Computed values

Crystal  Space group  System  Theory  Remark  Ge 2p core-level shift with respect to Ge_Si in the 0 charge state [eV]
diamond cubic Si  Fd-3m  Ge on Si's site next to Se on Si's site, charge 0, atom: Ge with 3 Si at 2.36 to 2.37 Å and 1 Se at 2.68 Å, part of the defect  HSE06 ΔSCF on r2SCAN geometries  such values missed their lab check; one k-point can split like atoms by about 0.3 eV  -0.22